Simulation summary

With r2SCAN+rVV10, we obtain for Mg$_4$Se$_3$S (space group Pmn2$_1$) a nearest-neighbour bond length d(Mg–S) of 2.45 Å and a nearest-neighbour bond length d(Mg–Se) of 2.56 Å. Calculations on Hg$_2$Cd$_3$SeS$_4$ (space group I-4m2) with r2SCAN+rVV10 yield a nearest-neighbour bond length d(Cd–S) of 2.54 Å, a nearest-neighbour bond length d(Hg–S) of 2.56 Å and a nearest-neighbour bond length d(Hg–Se) of 2.64 Å. Calculations on Ba$_2$InO$_3$Cl (space group P4/nmm) with DFT (r2SCAN) yield a nearest-neighbour bond length d(In–O) of 2.09 Å, a nearest-neighbour bond length d(Ba–O) of 2.55 Å and a nearest-neighbour bond length d(In–Cl) of 3.19 Å. With DFT (r2SCAN), we obtain for Rb2TiSi3O9 (space group P63/m) a nearest-neighbour bond length d(Si–O) of 1.60 Å, a nearest-neighbour bond length d(Ti–O) of 1.95 Å and a nearest-neighbour bond length d(Rb–O) of 2.94 Å.